First-principles data

At the rev-vdW-DF2 level, an ordered monolayer of the carboxylic acid C7H6O2 (R-COOH → RCOO* + ½ H2, R = phenyl) on bare Al(111) (4.84 molecules per nm², 2 per cell) (remark: not checked against measurements) shows a work function of the bare surface of 4.24 eV.
According to optB88-vdW on rev-vdW-DF2 geometries, an ordered monolayer of the carboxylic acid C19H38O2 (R-COOH → RCOO* + ½ H2, R = octadecyl) on clean Co(0001) (areal density 3.81 nm⁻², 1-molecule supercell) (remark: not checked against measurements; noisy by about 0.05 eV) has a work function of the bare surface of 5.24 eV.